Computed values

An In atom (neighbours O at 2.11, 2.12, 2.19, 2.19 and 2.30 Å; nearest metal Zn at 3.09 Å; 4.18 Å from the defect) at an O vacancy with one H 2.7 Å away (charge 0; as H on metal; the missing O was bonded to 1 In, 1 Ga and 1 Zn; the metals nearest to the vacant site are In at 2.0 Å, Zn at 2.1 Å, Zn at 2.3 Å, Zn at 3.1 Å and In at 3.2 Å) in amorphous InGaZnO4 was studied in HSE06 on r2SCAN geometries (remark: not checked against measurements; a learned potential made the glass; the structure isn't a minimum in HSE06; it may ionize in a larger cell; this method's Ga and In couplings were 30 to 70% too small in two measured radicals; the isotropic part lacks core polarization; this form is never the stable one in HSE06), where its ¹¹⁵In isotropic hyperfine coupling constant equals 111 MHz, its weakest principal hyperfine coupling to the indium-115 nucleus equals 110 MHz, its intermediate-magnitude principal value of the ¹¹⁵In hyperfine tensor equals 110 MHz and its principal value of A(¹¹⁵In) with the largest magnitude equals 113 MHz.